Computed values

The (001) surface of Ca2RhN2 [I4/mmm] (6.1 Å film) was studied in DFT-r2SCAN, where its surface energy equals 0.90 J/m². Within MACE-MPA-0 (machine-learned potential), In substituting for Zn in MgZnRhO4 [Imma] (1 in 4) is found to have a substitution energy of -0.66 eV. CsVAsPS₇ [P1, no. 1] was studied in PBEsol+DMFT, where its largest lasting moment of a d shell in the paramagnet equals 2.041 μB and its largest instantaneous moment of a d shell equals 2.359 μB. The neutral Oᵢ defect in TaCr₃Al₂C₂ [P3m1, no. 156] (vs. pure elements, 32 atoms/cell) was studied in DFT-HSE06 (remark: doubtful: it includes the strain energy of another functional's geometry), where its formation energy equals -2.03 eV.